First-principles data

An ordered monolayer of the carboxylic acid C7H6O2 (R-COOH → RCOO* + ½ H2, R = phenyl) on bare Ru(0001) substrate was studied in BEEF-vdW on rev-vdW-DF2 geometries (remark: not checked against measurements; a small difference, which magnifies errors), where its reaction energy per added molecule (on going from 3.17 to 3.97 per nm², negative if favourable) equals -1.6 eV and its reaction energy per added molecule (on going from 3.97 to 4.54 per nm², negative if favourable) equals -0.5 eV.
Within BEEF-vdW on rev-vdW-DF2 geometries, an ordered monolayer of the amine C10H6F17N (R-NH2 → RNH2*, R = 1H,1H,2H,2H-perfluorodecyl) on bare α-Al2O3(0001) (remark: not checked against measurements; a small difference, which magnifies errors) is found to have a reaction energy per added molecule (on going from 2.04 to 2.56 per nm², negative if favourable) of -0.9 eV and a reaction energy per added molecule (on going from 2.56 to 3.41 per nm², negative if favourable) of -2.1 eV.
Within HSE06-D3(BJ)//r²SCAN+rVV10, an inhibitor layer of butylphosphonic acid (bound by BuPO3H2 + OH* → PC4H10O3* + H2O) on methylated amorphous SiO₂ with 2.8 Si-CH₃/nm² and 1.4 OH/nm² (model of SiOCH) (1.45 nm² supercell) (remark: r2SCAN+rVV10 missed its lab check on layers' densities and losses; another form might fill its gaps; one patch of a glass that a learned potential made; the slab may have a lower form) is found to have a reaction energy per added molecule (from 0 to 0.7 per nm²) of -0.67 eV and a reaction energy per added molecule (from 0.7 to 1.4 per nm²) of 0.26 eV.
An inhibitor layer of HCOOH (bound by HCOOH → CHO2* + ½ H2) on clean tungsten (110) surface (1.48 nm² supercell) was studied in rev-vdW-DF2//r²SCAN+rVV10 (remark: r2SCAN+rVV10 missed its lab check on layers' densities and losses), where its reaction energy per added molecule (from 0 to 0.7 per nm²) equals -2.01 eV, its reaction energy per added molecule (from 0.7 to 1.3 per nm²) equals -2.06 eV, its reaction energy per added molecule (from 1.3 to 2 per nm²) equals -2.02 eV, its reaction energy per added molecule (from 2 to 2.7 per nm²) equals -2.15 eV, its reaction energy per added molecule (from 2.7 to 4 per nm²) equals -2.14 eV and its reaction energy per added molecule (from 4 to 4.7 per nm²) equals -2.20 eV.
Within BEEF-vdW on rev-vdW-DF2 geometries, an ordered monolayer of the thiol C10H5F17S (R-SH → RS* + ½ H2, R = 1H,1H,2H,2H-perfluorodecyl) on bare Mo(110) substrate (remark: not checked against measurements; a small difference, which magnifies errors) is found to have a reaction energy per added molecule (on going from 2.38 to 2.86 per nm², negative if favourable) of -3.1 eV and a reaction energy per added molecule (on going from 2.86 to 3.58 per nm², negative if favourable) of -2.4 eV.
Within RPBE//r²SCAN+rVV10, an inhibitor layer of (dimethylamino)trimethylsilane (bound by SiMe3(NMe2) → SiC5H14N* + ½ H2) on clean copper (100) surface (1.01 nm² supercell) (remark: r2SCAN+rVV10 missed its lab check on layers' densities and losses) is found to have a reaction energy per added molecule (from 0 to 1 per nm²) of 1.46 eV.
Within r²SCAN+rVV10, an inhibitor layer of trimethoxy(propyl)silane (bound by Si(nPr)(OMe)3 + H* → SiC5H13O2* + CH4O) on non-crystalline HfO₂ with 6.7 surface OH groups per square nanometer (1.19 nm² supercell) (remark: this method missed its lab check on layers' densities and losses; one patch of a glass that a learned potential made) is found to have a reaction energy per added molecule (from 0 to 0.8 per nm²) of -0.99 eV, a reaction energy per added molecule (from 0.8 to 1.7 per nm²) of -1.10 eV, a reaction energy per added molecule (from 1.7 to 2.5 per nm²) of -0.51 eV and a reaction energy per added molecule (from 2.5 to 3.3 per nm²) of 0.34 eV.
Within rev-vdW-DF2//r²SCAN+rVV10, an inhibitor layer of butylsilane (bound by SiH3(nBu) → SiC4H11* + ½ H2) on bare TiN(100) (1.78 nm² cell) (remark: r2SCAN+rVV10 missed its lab check on layers' densities and losses) is found to have a reaction energy per added molecule (from 0 to 0.6 per nm²) of -0.56 eV, a reaction energy per added molecule (from 0.6 to 1.1 per nm²) of -0.70 eV, a reaction energy per added molecule (from 1.1 to 1.7 per nm²) of -0.78 eV and a reaction energy per added molecule (from 1.7 to 2.2 per nm²) of -0.70 eV.